1. Ba3CaMg [Cmcm], (001) surface, 6.2 Å thick film: HSEsol density of states within about 0.2 eV of the Fermi level 0.987 states/eV per atom
2. SrPd2As2P2 [Immm]: DFT-PBEsol energy of formation -0.53 eV per atom